1. gas-phase reaction GeMe3(tBu) → GeHMe3 + Me2C=CH2: CCSD(T)//PBE0-D3(BJ) (remark: not checked against measurements) ΔH_rxn at 298 K 98.6 kJ mol⁻¹
2. gas-phase reaction Al(N(CH3)2)2(iPr-amd) → Al(CH3CH(CH3)NC(CH2)NCH(CH3)CH3)(N(CH3)2) + HN(CH3)2, iPr-amd: N,N'-diisopropylacetamidinate: transition-state theory on r2SCAN-D4//PBE0-D3(BJ) with Lindemann falloff (remark: the same calculation in ωB97M-V missed its lab check on main-group rates; the saddle lies below the separated products) log10 of the rate constant in s⁻¹ at 300 °C in 100 Pa of N2 -3.1